## bare Ru(0001) slab, reaction [C5H7O2]* + Ru(C6H6)(chd) → [C5H7O2]Ru(C6H6)* + chd (Ru(C6H6)(chd) = (benzene)(1,3-cyclohexadiene)ruthenium) at a full inhibitor layer of acetylacetone (enol) (bound by Hacac → C5H7O2* + ½ H2; 2.5 per nm²), lateral cell area 1.57 nm², under 10 Pa of gas
transition-state theory on r2SCAN+rVV10 results
remark: not checked against measurements; from a constrained structure, not a true saddle; with estimated vibrations
log10 of the pre-exponential factor for the reaction from the adsorbed state in s⁻¹ at 250 °C: 12.9
log k (base 10, k in s⁻¹) for the surface reaction from the adsorbed state at 250 °C: -15.1

## α-cristobalite SiO2(101) with 4.9 single silanols per nm², etch step (*O)3SiCl + HF(g) + H2O(g) → (*O)2SiClF + *OH + H2O(g) (HF breaking the Si-O back bond, with H2O as the proton's relay), 1.63 nm² cell
HSE06-D3(BJ)//r2SCAN+rVV10 with a CCSD(T) cluster correction results
remark: not checked against measurements
simultaneous adsorption energy of both reactant molecules (below zero when bound): -1.20 eV
reaction energy from separated reactants to separated products: 0.33 eV
reaction energy ΔE_r (free reactants to adsorbed products, desorption excluded): -0.09 eV

## H-terminated Si(110) (one H per surface Si atom), etch step (*Si)(*SiH)2SiH + HF(g) + H2O(g) → (*Si)(*SiH)2SiF + H2(g) + H2O(g) (HF replacing H, with H2O as the proton's relay), 1.25 nm² surface cell
HSE06-D3(BJ)//r2SCAN+rVV10 results
remark: its k-points omit Γ, so the gap may be too wide
theoretical electronic gap of the starting thin slab model, counting surface states: 2.51 eV
highest occupied level of the slab relative to the vacuum level before reaction: -5.54 eV
lowest unoccupied level of the slab relative to the vacuum level before reaction: -3.03 eV
theoretical HOMO–LUMO gap of the thin slab at the transition state, including surface states: 2.44 eV
theoretical electronic band gap of the thin slab model at the end of the step, including surface states, with any evolved gas removed: 2.51 eV
slab HOMO energy vs. vacuum after reaction, with any gas-phase product removed: -5.70 eV

## amorphous In-Ga-Zn-O (In:Ga:Zn = 5:1:3), Ga atom (bonded to 4 O; 3.25 Å from the defect) at interstitial H (charge +1; as a hydroxyl; nearest metals Ga at 2.4 Å, Zn at 2.5 Å, Zn at 2.6 Å, Zn at 3.1 Å and Ga at 3.2 Å)
HSE06 on r2SCAN geometries results
remark: such values missed their lab check; a learned potential made the glass; includes a lasting rearrangement of the glass
gallium-71 quadrupolar coupling C_Q: -13.2 MHz

## β-trisilicon tetranitride, S atom occupying a N lattice site, charge -2, spin 1/2, on the N site with 3 Si at a mean 1.74 Å, about C1 symmetry, nucleus: Si with 4 N at 1.70 to 1.75 Å, 5.49 Å from the atom with the most spin
r2SCAN on HSE06 geometries results
remark: this charge is never the stable one; the isotropic part lacks core polarization
²⁹Si Fermi contact term: -22.4 MHz
b(²⁹Si) (A∥ = a + 2b): -1.21 MHz

## WF₃ adsorbed on the Si-terminated (112) surface of tetragonal WSi₂
r2SCAN+rVV10//rev-vdW-DF2 results
remark: the same calculation in rev-vdW-DF2 missed its lab check on binding energies; some starts fell apart, so it may be short-lived
Gibbs adsorption energy within the harmonic approximation at 200 °C and 10 Pa: -2.62 eV
Gibbs adsorption energy within the harmonic approximation at 300 °C and 10 Pa: -2.33 eV
Gibbs adsorption energy within the harmonic approximation at 400 °C and 10 Pa: -2.04 eV

## bare, unpassivated (0001) surface of the α polymorph of Al₂O₃, surface O atom (bonded to 3 Al, and to Zr of the adsorbate; 0.1 Å below the adsorbate-free surface's top heavy atom; one of 3 alike) beside reacted ZrCp(NMe2)3 (split into C6H18N3Zr (on Al and O) and C5H5 (on Al)), surface concentration Γ = 0.73 nm⁻²
PBEsol ΔSCF on r2SCAN+rVV10 geometries results
remark: its lab check passed, but had no case like this; other products may be lower
O 1s binding energy (referenced to the vacuum level of the adsorbate-free surface, calibrated to one measured line): 536.01 eV
O 1s chemical shift referenced to the substrate's own O 1s line: 0.55 eV

## gas-phase reaction Co(mmp)3 → Co(mmp)2 + mmp, mmp: 1-methoxy-2-methyl-2-propoxo
a collision-limit estimate on PBE0-D3(BJ) results
remark: not checked against measurements; a ground state's spin is unsure
log10 k_∞ (s⁻¹), upper bound, 200 °C: 1.0
log10 k_∞ (s⁻¹), upper bound, 300 °C: 4.6
log10 k_∞ (s⁻¹), upper bound, 400 °C: 7.0

## F_O in amorphous In-Ga oxide (In:Ga = 1:5), averaged over 5 sites where the replaced O was coordinated by 1 In and 2 Ga
HSE06 results
remark: a learned potential made the glass; not checked against measurements
reaction energy for filling the oxygen vacancy with ½F₂ (charge state +2 → +1, Fermi level at the CBM, negative if favorable): -5.57 eV

## amorphous In-Ga-Zn-O (In:Ga:Zn = 1:3:6), O atom (bonded to 1 Ga and 2 Zn; 3.16 Å from the defect) at an O vacancy (charge 0; the missing O was bonded to 1 In, 2 Ga and 1 Zn; nearest metals Ga at 1.7 Å, Ga at 1.7 Å, Zn at 1.8 Å, In at 2.7 Å and Ga at 3.2 Å)
r²SCAN results
remark: not checked against measurements; a learned potential made the glass; with the core hole its sign may differ
initial-state O 1s core-level shift (CLS) from the mean O binding energy in the defect-free film: -0.10 eV
initial-state O 1s core-level shift (CLS) from the same atom's binding energy in the pristine structure: 0.11 eV

## clean Ge(001)-(2×1) apart from the reaction site, reaction PH2* → PH* + H* (decomposition of an adsorbed fragment; the group's H moves to a surface Ge atom that is three or more bonds from its site, and its P atom bonds to a surface Sn atom that is bonded to its site) at the two atoms of one dimer (Ge-PH2 and Sn-H), 2.56 nm² surface cell
HSE06-D3(BJ)//r2SCAN+rVV10 results
remark: r2SCAN+rVV10 missed its lab check on barriers
E_a: 2.60 eV
activation energy of the reverse reaction: 2.51 eV

## single Si_Al defect in the first atomic layer of IrAl(110) (Al/Ir termination)
BEEF-vdW on rescaled rev-vdW-DF2 geometries results
remark: the same calculation in rev-vdW-DF2 missed its lab check on pure metals
substitution energy of Si for Al relative to bulk Si and bulk Al: 0.43 eV
energy of segregation from the corresponding site 4.4 Å deep to this site (negative if favorable): -0.56 eV